ordered Mg0.5Hg0.25Zn0.25Te0.75S0.25 (space group Cm); HSE06 (remark: doubtful: it includes the strain energy of another functional's geometry); enthalpy of mixing ΔH_mix from the I-42m end members Mg2HgZnS4 and Mg2HgZnTe4: 19.59 meV atom⁻¹
ordered Mg0.5Hg0.25Zn0.25Te0.5S0.5 (space group Fmm2); LDA (remark: doubtful: it includes the strain energy of another functional's geometry); enthalpy of mixing ΔH_mix from the I-42m end members Mg2HgZnS4 and Mg2HgZnTe4: 44.46 meV atom⁻¹
Mg2HgZnTeS3 (space group Cm); r2SCAN+rVV10 (remark: doubtful: it includes the strain energy of another functional's geometry); enthalpy of mixing ΔH_mix from the I-42m end members Mg2HgZnS4 and Mg2HgZnTe4: 26.62 meV atom⁻¹